DFT results

Pt(111), with a quarter layer of O in fcc hollows (2×2), etch step HF(g) → F (on 1 Pt) + H (on 1 O) (HF splitting its H-F bond, starting over Pt and O), 1.07 nm² cell | rev-vdW-DF2//r2SCAN+rVV10 (remark: not checked against measurements; its electronic state is in doubt) | initial-state adsorption energy E_ads (negative values indicate binding) -0.22 eV | energy of reaction, separated reactants to product -0.06 eV
H/Ge(111) at a coverage of one H on every top-layer Ge atom, etch step (*Ge)SiHF2 + HF(g) → *GeH + SiHF3(g) (HF breaking the last Si-Ge back bond), 1.25 nm² cell | r2SCAN+rVV10 (remark: not checked against measurements) | binding energy of the reactant to the surface (negative if bound) -0.27 eV | overall reaction energy (isolated reactants to isolated products) -1.30 eV | adsorbed product complex energy with respect to the isolated reactants -1.47 eV | energy required to desorb the volatile reaction product 0.17 eV
H/Si(111) at a coverage of one H on every top-layer Si atom, etch step (*Si)GeHCl2 + H2O(g) → *SiH + GeHCl2(OH)(g) (H2O breaking the last Ge-Si back bond), 1.15 nm² cell | rev-vdW-DF2//r2SCAN+rVV10 (remark: not checked against measurements) | binding energy of the reactant to the surface (negative if bound) -0.25 eV | overall reaction energy (isolated reactants to isolated products) 0.37 eV | adsorbed product complex energy with respect to the isolated reactants 0.13 eV | energy required to desorb the volatile reaction product 0.24 eV
Si0.5Ge0.5(100) 2×1 with a single H bonded to each dimer atom, etch step (*Ge)(*GeH)(*Si)SiH + HF(g) → (*Ge)(*GeH)(*Si)SiF + H2(g) (HF replacing H), at a site where one Si atom starts bonded to H at 1.49, Si at 2.36, Ge at 2.40, Ge at 2.45 Å, 1.22 nm² cell | RPBE//r2SCAN+rVV10 (remark: not checked against measurements; one random arrangement of the alloy) | initial-state adsorption energy E_ads (negative values indicate binding) 0.04 eV | overall reaction energy, separated reactants to separated products -0.87 eV | final-state energy before desorption, relative to the separated reactants -0.84 eV | reaction energy of the product desorption step -0.03 eV
amorphous HfF4, ligand transfer F* + SiHCl(CH3)2 → Cl* + SiHF(CH3)2, which hands Cl to a top Hf atom (originally bonded to 6 F), 1.39 nm² cell | r2SCAN+rVV10 (remark: not checked against measurements; one site of one small amorphous model) | initial-state adsorption energy E_ads (negative values indicate binding) -0.88 eV | overall reaction energy, separated reactants to separated products -0.21 eV | final-state energy before desorption, relative to the separated reactants -1.07 eV | reaction energy of the product desorption step 0.86 eV
hydroxylated (101) surface of α-cristobalite SiO2, 4.9 OH nm⁻², all single silanols, reaction O-H* + Hf(NEtMe)4 → O-Hf(NEtMe)3* + HNEtMe (first ligand exchange), 1.63 nm² cell | r2SCAN+rVV10 (remark: not checked against measurements) | binding energy before reaction (negative if bound) -1.25 eV | energy change from the separated reactants to the separated products, at the energetically preferred site found -2.04 eV
hydroxylated α-Al2O3(0001) with 15.3 bridging OH/nm², reaction O-H* + SiH2(NHtBu)2 → O-SiH2(NHtBu)* + tBuNH2 (first ligand exchange), 1.37 nm² cell | RPBE//r2SCAN+rVV10 (remark: not checked against measurements) | binding energy before reaction (negative if bound) 0.43 eV | reaction energy ΔE, separated reactants → separated products -0.01 eV | energy change from the separated reactants to the separated products, at the energetically preferred site found -0.31 eV | product-complex energy relative to the separated reactants (products adsorbed, not yet desorbed) 0.12 eV | E_des (product) -0.13 eV
clean w-ZnO(10-10), ligand transfer O* + Htfac → O-H* + tfac* (tfac = trifluoroacetylacetonate), which hands tfac to a top Zn atom (originally bonded to 3 O), 1.34 nm² cell | HSE06-D3(BJ)//r2SCAN+rVV10 (remark: not checked against measurements) | initial-state adsorption energy E_ads (negative values indicate binding) -1.27 eV | energy of reaction, separated reactants to product -2.04 eV | reaction energy (from the separated reactants to the product, in the surface's lowest form found) -2.36 eV
β-ZrF4 (100) surface, ligand transfer F* + Si(CH3)4 → CH3* + SiF(CH3)3, which hands CH3 to a top Zr atom (originally bonded to 6 F), 1.54 nm² cell | ωB97M-V//r2SCAN+rVV10 (remark: not checked against measurements) | initial-state adsorption energy E_ads (negative values indicate binding) -0.53 eV | overall reaction energy, separated reactants to separated products 0.72 eV | final-state energy before desorption, relative to the separated reactants -0.31 eV | reaction energy of the product desorption step 1.02 eV
β-phase Si3N4(0001) with surface densities of 6.0 nm⁻² for fluorine and 6.0 nm⁻² for NH, ligand transfer F* + HCl → Cl* + HF, which hands Cl to a top Si atom (originally bonded to 3 N and 1 F), 1.50 nm² cell | r2SCAN+rVV10 (remark: not checked against measurements) | initial-state adsorption energy E_ads (negative values indicate binding) -0.26 eV | overall reaction energy, separated reactants to separated products 0.66 eV | final-state energy before desorption, relative to the separated reactants 0.37 eV | reaction energy of the product desorption step 0.29 eV
hydroxylated monoclinic HfO2(001), with 7.6 bridging OH per nm², reaction O-H* + GaMe3 → O-GaMe2* + CH4 (first ligand exchange), 1.06 nm² cell | HSE06-D3(BJ)//r2SCAN+rVV10 (remark: not checked against measurements) | initial-state adsorption energy ΔE_ads (negative if energetically favourable) -1.25 eV | overall reaction energy ΔE (isolated reactants → isolated products) -1.29 eV | E_rxn at the preferred site among those considered (non-interacting reactants to non-interacting products) -2.14 eV | reaction energy ΔE from non-interacting reactants to adsorbed products, desorption not included -1.49 eV | energy cost of releasing the product molecule from the surface into the gas phase 0.21 eV
clean GaN(10-10), strained by −3.0% in its plane, reaction NH3(g) → NH2* + H* (dissociative adsorption; NH2 goes to the Ga atom and H to the N atom) at two bonded surface atoms (bare Ga and bare N), 1.24 nm² cell | ωB97M-V//r2SCAN+rVV10 (remark: not checked against measurements) | binding energy before reaction (negative if bound) -1.72 eV | product energy referenced to the separated reactants -2.57 eV
clean mixed-dimer InP(001)-(2×4) surface, reaction Ga(CH3)3(g) → Ga(CH3)2* + CH3* (dissociative adsorption; Ga(CH3)2 goes to the P atom and CH3 to the In atom) at the two atoms of one dimer (bare In and bare P), 2.77 nm² cell | rev-vdW-DF2//r2SCAN+rVV10 (remark: not checked against measurements) | binding energy before reaction (negative if bound) -0.71 eV | product energy referenced to the separated reactants -1.00 eV
H-covered 4H-SiC(0001) with bilayer steps, reaction CH3(g) + H* → CH4(g) (abstraction by a radical) at a surface C atom at a step's edge, 2.62 nm² cell | ωB97M-V//r2SCAN+rVV10 with a CCSD(T) cluster correction (remark: not checked against measurements) | binding energy before reaction (negative if bound) -0.17 eV | reaction energy ΔE, separated reactants → separated products -0.18 eV | product-complex energy relative to the separated reactants (products adsorbed, not yet desorbed) -0.34 eV | E_des (product) 0.16 eV
clean Ge0.875Sn0.125(001)-(2×1) surface, pseudomorphically strained to Ge (−1.9% strain), reaction AsH3(g) → AsH2* + H* (dissociative adsorption) at the two atoms of one dimer (bare Ge and bare Ge), 2.56 nm² cell | HSE06-D3(BJ)//r2SCAN+rVV10 (remark: not checked against measurements; one random arrangement of the alloy) | binding energy before reaction (negative if bound) -0.93 eV | product energy referenced to the separated reactants -1.79 eV